First-principles data

## Sr2MgPd3Sb4 in P-4m2
r²SCAN results
bulk elastic modulus: 72 GPa

## YNi2Rh3 in P6/mmm
r²SCAN results
reflectivity at 450 nm: 65 %
reflectivity at 550 nm: 67 %
reflectivity at 633 nm: 69 %
reflectivity at 650 nm: 69 %

## ZrCo4Sn in F-43m
r²SCAN results
site-projected magnetic moment of Zr: -0.39 μB
site-projected magnetic moment of Co: 1.74 μB
site-projected magnetic moment of Sn: 0.06 μB

## CsTmSnCl6 in P312
r2SCAN+rVV10 shifted to the HSE06 gap results
n_o(589 nm): 1.81
refractive index n in the crystallographic c direction at λ = 589 nm: 1.76